formula & symmetry & method & theoretical minimum direct energy gap [eV] \\
\hline
Ba1 Ca1 Co1 N2 & C2/m & DFT (r2SCAN) & 0.58 \\